Computed values

[PBEsol] Ge2SeTe in Cm: V/N = 23.8 A^3/atom